Li6UO6 (R-3m), +3% biaxial strain in the (0001) plane by DFT (r2SCAN) (remark: without LO-TO splitting) => highest phonon wavenumber at q = 0 (without LO–TO splitting) 700 cm-1